First-principles data

[DFT (LDA)] orthorhombic LiSi2N3 in Cmc21, No. 36, +3.38% shear strain between [100] and [001]: lowest optical phonon at the zone centre (negative if imaginary) = 255.8 cm⁻¹, mean electronic relative permittivity = 4.303, long-wavelength refractive index (mean over directions) = 2.074
[DFT-PBE] BiAlPAs in P3m1, on the lattice of InAlPAs: lowest optical phonon at the zone centre (negative if imaginary) = -41.90 cm⁻¹
[MACE-MPA-0 (machine-learned potential)] cubic calcium titanium trioxide: lowest optical phonon at the zone centre (negative if imaginary) = -129.3 cm⁻¹
[DFT-PBEsol] rhombohedral sodium yttrium tetrafluoride in R-3m, No. 166: lowest optical phonon at the zone centre (negative if imaginary) = 104.5 cm⁻¹, mean electronic relative permittivity = 2.226, long-wavelength refractive index (mean over directions) = 1.492, birefringence (extraordinary less ordinary index) = 0.007
[PET-MAD-S 1.6+D3(BJ) (machine-learned potential)] platinum disulphide, two-dimensional crystal: lowest optical phonon at the zone centre (negative if imaginary) = 284.2 cm⁻¹
[MACE-MPA-0 (machine-learned potential)] CuPt-ordered GaAlAs2 in R3m, No. 160, -4.5% uniaxial strain along [0001], other dimensions held: lowest optical phonon at the zone centre (negative if imaginary) = 68.25 cm⁻¹
[SevenNet-0 (machine-learned potential)] Hf2SSeTe2 in C2/m: lowest optical phonon at the zone centre (negative if imaginary) = 39.42 cm⁻¹
[MACE-MPA-0 (machine-learned potential)] GaSbSeTe2, two-dimensional crystal, on the lattice of InSbSeTe2: lowest optical phonon at the zone centre (negative if imaginary) = -56.26 cm⁻¹